Calculated properties

Formula & Space group & Theory & Theoretical band gap [eV] \\
\hline
tetragonal cesium gold iodide Cs$_2$AuI$_5$ & No. 107 & HSE & 1.15 \\
hexagonal Ni-In compound Ni$_7$In$_4$ & No. 194 & r²SCAN & 0.00 \\